* La3SnP4 (Pm-3m): SCAN (remark: doubtful: the cell and its end members may not have kept one structure) ΔH_mix relative to SnP (Fm-3m) and LaP (Fm-3m) 104.0 meV atom⁻¹
* LaSnP2 (P4/mmm): RPA@r²SCAN (remark: doubtful: the cell and its end members may not have kept one structure) ΔH_mix relative to SnP (Fm-3m) and LaP (Fm-3m) 169.1 meV atom⁻¹